Simulation summary

Within MACE-MPA-0 (machine-learned potential), MoNb5 in #164 is found to have a volume of 17.7 Å³/atom.